First-principles data

crystal; system; theory; remark; electron affinity [eV]
ZrSn3S8; two-dimensional structure, under an in-plane biaxial strain of -1.2%; r²SCAN; -; 5.78
AlGa5Se6; two-dimensional structure; GGA-PBE; doubtful; 3.83
Hf3S4Se2; sheet; WC; doubtful; 4.98
TiSn2S3Se3; sheet, +1% uniaxial strain along a shortest lattice vector; SCAN; doubtful; 6.07
Sn2SSe3; sheet; DFT-LDA; -; 5.55
Ge2SeTe; two-dimensional structure; HSE06@PBE; -; 3.36
PbO; two-dimensional structure, uniaxial strain of +1% parallel to the shortest primitive vector; r²SCAN; -; 1.86
Bi3SbS6; two-dimensional structure; GGA-PBE; doubtful; 5.25
Hf3S2Te3Se; two-dimensional structure; HSE; doubtful: the step to a band edge, which was taken from another method's bands, may not hold here; 4.62
SnSSe; sheet, -0.75% uniaxial strain in its plane, at right angles to a shortest lattice vector; vdW-DF2; doubtful; 6.16
WS2; sheet; DFT-LDA; -; 3.95
BiSbTe3; two-dimensional structure; TPSS; doubtful; 4.41